Simulation summary

SevenNet-0+D3(BJ) (machine-learned potential) predicts that Ga4Se3S (space group P3m1) (-2% biaxial strain in the (0001) plane) has a volume of 23.1 Å³ per atom. PET-OMat-S (machine-learned potential) gives Fe<sub>2</sub>SbBr (space group R-3m) a volume of 20.3 Å³ per atom. MACE-MPA-0 (machine-learned potential) gives MgSc<sub>2</sub>GeO<sub>6</sub> (space group P4/mmm) a volume of 10.5 Å³ per atom. LDA predicts that InAlSb2 (space group P3m1) has a volume of 30.9 Å³ per atom. r2SCAN predicts that GeSiCSn (space group Pmm2) (at 4 GPa) has a volume of 17.3 Å³ per atom. PET-MAD-S 1.6 (machine-learned potential) predicts that Na6CSe (space group P-6m2) has a volume of 22.3 Å³ per atom. PET-MAD-S 1.6 (machine-learned potential) gives Sn<sub>2</sub>Si<sub>6</sub>C<sub>7</sub>Ge (space group P3m1) (under biaxial strain of -1% in the (0001) plane) a volume of 12.6 Å³ per atom. PET-OMat-S (machine-learned potential) gives Ta<sub>3</sub>Nb<sub>3</sub>C<sub>2</sub>N<sub>4</sub> (space group Pm) (under biaxial strain of -1% in the (010) plane) a volume of 11.7 Å³ per atom.